First-principles data

Compound & Space group & System & Theory & Remark & Result & experimental value \\
\hline
Zr3Pt4Ge4 & Immm, no. 71 & - & HSE06 & - & theoretical E_gap 0.00 eV & - \\
SnO2 & I4/m, no. 87 & in the unit cell of PbO2 & PBEsol & - & harmonic mean of the directional hole effective masses 5.023 m₀ & - \\
Ca5B3O9F & Cm, no. 8 & sheared by +6.75% between the [100] and [010] axes & HSE06 & - & strong-absorption onset (α = 10 μm⁻¹) 7.883 eV; reflectance R at λ = 589 nm 5.898 %; refractive index at 589 nm 1.641; optical extinction coefficient at a wavelength of 589 nm 0.000; refractive index at 193 nm 1.851; optical extinction coefficient at a wavelength of 193 nm 0.002 & - \\
Ag2FeCuP2O8 & P-4, no. 81 & in the unit cell of Ag2FeCuAs2O8 & PET-OMat-S (machine-learned potential) & doubtful: it relaxed to a cell whose proportions differ from the given one's by over 8% & bulk elastic modulus 39 GPa & - \\
Rh2SiAs & Pmc21 & - & TM & doubtful: it includes the strain energy of another functional's geometry & ΔE_f -0.72 eV atom⁻¹ & - \\
SrRuO3 & Imma, no. 74 & +1% equibiaxial strain in (010) & PET-OMat-S (machine-learned potential) & - & elastic strain energy 2.321 meV/atom; average in-plane stress (σ_xx + σ_yy)/2 (tensile > 0) 2.975 GPa & - \\
Mn3Ga & Pm-3m, no. 221 & - & AM05+SOC & - & theoretical E_gap 0.00 eV & Mn3Ga (tetragonal DO22, I4/mmm): band gap 0 eV (a metal, no gap) \\
lithium niobate-type ZnGeO3 & - & under 4.5 GPa & SCAN & - & theoretical E_gap 2.51 eV & - \\
In5GaSb3As3 & Cm & - & LDA & - & V/N 29.6 Å³/atom & - \\
CsLaSn2O6 & P4/mmm, no. 123 & - & HSE06 & - & theoretical lowest direct bandgap 2.884 eV & - \\
IrPd8 & I4/mmm, no. 139 & - & SevenNet-0 (machine-learned potential) & - & V/N 15.4 Å³/atom & - \\
KSeO4 & P-1, no. 2 & +0.75% axial strain in the [100] direction & DSH & doubtful: the step to a band edge, which was taken from another method's bands, may not hold here & theoretical E_gap 9.01 eV & - \\
Mo2CrTaN4 & P-3m1, no. 164 & - & BLYP & - & density of electronic states g(E) within roughly 0.2 eV on either side of the Fermi level 0.514 states/eV per atom & - \\
NiMnO2F2 & Cmmm, no. 65 & - & HSE06 & not the ground state & largest on-site spin moment 3.429 μ_B & - \\
Ag6In2BiSb & P-6m2, no. 187 & - & PBEsol & - & theoretical E_gap 0.00 eV & - \\
Nb3TiSi2Sn2 & P-6m2, no. 187 & - & M06-SX & - & theoretical E_gap 0.00 eV & - \\